the gas-phase reaction Pt(MeCp)Me3 → Pt(MeCp)Me2 + Me was studied in r²SCAN-D4//PBE0-D3(BJ) (remark: not checked against measurements), where its bond-breaking enthalpy at 298 K equals 201.5 kJ/mol.
Within CCSD(T)//PBE0-D3(BJ), the gas-phase reaction SbMe2(NiPr2) → SbMe2 + NiPr2 (remark: not checked against measurements) is found to have a bond-breaking enthalpy at 298 K of 219.3 kJ/mol.
Within ωB97M-V//PBE0-D3(BJ), the gas-phase reaction Ni(CO)3(N2) → Ni(CO)3 + N2 (remark: this method missed its lab check) is found to have a bond-breaking enthalpy at 298 K of 17.3 kJ/mol, a free energy change ΔG for the reaction at 298 K, 1 bar of -23 kJ/mol, a free energy change ΔG for the reaction at 500 K, 1 bar of -51 kJ/mol and a free energy change ΔG for the reaction at 700 K, 1 bar of -79 kJ/mol.
Within CCSD(T)//PBE0-D3(BJ), the gas-phase reaction SnHBr3 → SnBr3 + H is found to have a bond-breaking enthalpy at 298 K of 284.9 kJ/mol.
Within r²SCAN-D4//PBE0-D3(BJ), the gas-phase reaction GeH2Me2 → GeH2Me + Me is found to have a bond-breaking enthalpy at 298 K of 305.8 kJ/mol.
Within PBE0-D3(BJ), the gas-phase reaction Zr(MeCp)2Me(OMe) → Zr(MeCp)2(OMe) + Me (remark: not checked against measurements) is found to have a bond-breaking enthalpy at 298 K of 239.4 kJ/mol and an entropy of reaction, ΔS_rxn (T = 298 K, P = 1 bar) of 168 J/(mol K).
Within CCSD(T)//PBE0-D3(BJ), the gas-phase reaction Mo(CF3)Cl5 → MoCl5 + CF3 is found to have a bond-breaking enthalpy at 298 K of 43.7 kJ/mol.
the gas-phase reaction Ti(C5Me5)(OiPr)3 → Ti(C5Me5)(OiPr)2 + OiPr was studied in ωB97M-V//PBE0-D3(BJ) (remark: not checked against measurements), where its bond-breaking enthalpy at 298 K equals 360.3 kJ/mol, its free energy change ΔG for the reaction at 298 K, 1 bar equals 298 kJ/mol, its free energy change ΔG for the reaction at 500 K, 1 bar equals 253 kJ/mol and its free energy change ΔG for the reaction at 700 K, 1 bar equals 208 kJ/mol.